Pd4CuAgSn2 (No. 129) (under 4 GPa pressure) was studied in r²SCAN, where its DOS near E_F (about ±0.4 eV) equals 0.371 states/eV per atom.
La3Y2LuO9 (P3m1) (-2.25% biaxial strain in the (10-10) plane, other dimensions held) was studied in HSE12s, where its calculated VBM–CBM gap equals 5.15 eV.
NbS2 (R-3m) (-1% uniaxial strain along [11-20]) was studied in SCAN+rVV10, where its DOS near E_F (about ±0.2 eV) equals 0.590 states/eV per atom and its Fermi-surface average of v_F equals 4.505 10⁵ m/s.
Within vdW-DF2, Al2Te3 (No. 109) is found to have a conduction-band effective mass of 0.42 mₑ.
Rb2Si2Se5 (No. 15) (under biaxial strain of -2.4% in the (001) plane) was studied in GGA-PBEsol, where its strain energy per atom equals 2.075 meV per atom and its average in-plane stress (tensile positive) equals -0.479 GPa.
AuNdO2 (No. 166) was studied in rMS-RPBEl, where its calculated VBM–CBM gap equals 0.00 eV.
Within PET-OMat-S (machine-learned potential), TaCu5 (P-62m) is found to have a G_VRH of 57.93 GPa, a polycrystalline Young's modulus (Hill) of 154.5 GPa, an elastic modulus C11 of 257.5 GPa, an elastic modulus C12 of 131.5 GPa, an elastic modulus C13 of 90.42 GPa and an elastic modulus C33 of 253.3 GPa.
SeS2 (No. 194) was studied in r²SCAN+D3(BJ), where its density equals 3.770 g/cm^3, its average distance from each atom to its closest neighbor equals 2.562 angstrom, its lattice parameter a equals 3.413 angstrom, its unit-cell parameter c equals 12.50 angstrom and its minimum nearest-neighbour distance for Se equals 2.562 angstrom.
TiAgF6 (No. 2) was studied in TM, where its magnetic moment per atom equals 0.12 μB per atom.
Within PET-MAD-S 1.6 (machine-learned potential), Na4Cd4P2BiSb (No. 6) (strained +2.25% in shear between [100] and [010]) is found to have a strain energy per atom of 0.947 meV per atom and a shear stress τ of 0.510 GPa.
ScIn2Ga2N5 (No. 44) was studied in PET-OMAD-S (machine-learned potential) (remark: without LO-TO splitting), where its highest-frequency Γ mode without LO–TO splitting equals 658 cm⁻¹.
C2MgN2Se2 (No. 14) (under 4.5 GPa pressure) was studied in r²SCAN+D3(BJ), where its harmonic average of the effective mass of holes over crystal directions equals 0.766 mₑ.
LaLuAu2O6 (R32) was studied in BEEF-vdW, where its formation energy per atom equals -1.58 eV atom⁻¹.
Within GGA-PBEsol, In3S4 (No. 12) is found to have a DOS near E_F (about ±0.2 eV) of 0.180 states/eV per atom.
C10H24N2NiO6 (No. 5) was studied in HISS, where its largest local spin magnetic moment μ_spin equals 1.765 Bohr magnetons.
Sr2Os4GeP3 (No. 38) was studied in GGA-PBEsol, where its volume equals 17.8 Å^3/atom.
K2LiScBr6 (No. 87) was studied in HSE06, where its calculated VBM–CBM gap equals 4.57 eV.
AlYZn2 (No. 225) was studied in GGA-PBEsol (remark: doubtful: differences from other cells or methods may come from unequal k-meshes, smearings or other settings), where its G_VRH equals 24.82 GPa, its polycrystalline Young's modulus (Hill) equals 67.48 GPa, its elastic modulus C11 equals 112.0 GPa, its elastic modulus C12 equals 64.05 GPa and its elastic modulus C44 equals 25.38 GPa.
C16H6N4O4 (No. 4) (under 1.5 GPa pressure) was studied in HSE06+D3(BJ), where its calculated VBM–CBM gap equals 1.96 eV.
Zr4WN5 (R-3m) was studied in MS2, where its DOS near E_F (about ±0.2 eV) equals 0.398 states/eV per atom.
Within GGA-PBEsol, wurtzite ZnTe (P63mc) (-2.4% biaxial strain in the (10-10) plane) is found to have a harmonic average of the effective mass of holes over crystal directions of 0.238 mₑ, a strain energy per atom of 10.21 meV per atom and an average in-plane stress (tensile positive) of -2.390 GPa. Experiment gives unstrained ZnTe (zincblende, F-43m) a hole mass of 0.65 m_e.
Within r²SCAN, Al5P2AsSb2 (No. 119) is found to have a bulk elastic modulus of 72 GPa.
Sn2GeSiP4 (No. 82) was studied in r²SCAN, where its DOS near E_F (about ±0.2 eV) equals 0.144 states/eV per atom.
Within TM, ThRhAs (No. 216) is found to have a median optical transition energy E_med of 2.810 eV.